r2SCAN with independent particles and HSE06's gap, at 589 nm gives RbNaBr$_{6}$ (P2/m, monoclinic) an optical birefringence at λ = 589 nm (provided ħω is below the direct bandgap) of 0.830 and a n at 589 nm (for ħω < direct E$_{g}$) of 2.16. r2SCAN+rVV10 with independent particles and HSE06's gap, at 589 nm gives TcOF$_{5}$ (Pna2$_{1}$, orthorhombic) an optical birefringence at λ = 589 nm (provided ħω is below the direct bandgap) of 0.098 and a n at 589 nm (for ħω < direct E$_{g}$) of 2.05.